According to HSE06, Cl substituting for Te (site 3 of 4) in Cd5ZnTe6 (space group R3) (1 in 12) (remark: doubtful) has a theoretical largest energy gap near the Fermi level of 1.302 eV.